At the r2SCAN with the gap of HSE06, with independent particles level, orthorhombic titanium tin oxide (Ti$_{3}$Sn$_{7}$O$_{20}$) in Cmmm (gap: HSE06, wavelength: 234, period: 94, width: 28, height: 142) shows a real part of the film's complex refractive index at 234 nm of 3.05 and an optical constant k of the film at 234 nm of 0.57.